Simulation summary

DFT (PBEsol) gives the band of the Si-O stretch of OH bonded to Si (mixed with the motion of the slab's own bonds; one mode per cell) at the reacting site before the step O-HfCl3* + H → O-HfCl2* + HCl (earlier: HfCl4 binds at O-H and loses Cl as HCl) on α-cristobalite SiO2(101) surface with 4.9 single silanol groups per nm² (in-plane cell area of 1.6 nm²) a d_avg of the bonds involved in the stretching mode of 1.643 Å.